Calculated properties

unsupported 4-cation-layer (100) slab cleaved from ferroelectric o-ZrO2 (Pca21), polar axis c, in-plane lattice relaxed, with areas as cut, bare by one-shot HSE06 on r2SCAN+rVV10 orbitals and geometries (remark: not checked against measurements; the k-mesh can miss a band edge) -> IP (surface with the higher vacuum level) 8.17 eV, depth of the valence band maximum below the lower of the two surface vacuum levels 7.79 eV, electron affinity (E_vac − EC), higher-E_vac face 3.58 eV, lower-vacuum-level-side electron affinity 3.20 eV, calculated band gap (counting any surface states) 4.6 eV